| Crystal | Symmetry | Theory | E_f [eV/atom] |
|---|---|---|---|
| Cd3Nb2P4 | No. 215 | DFT (PBEsol) | 0.0 |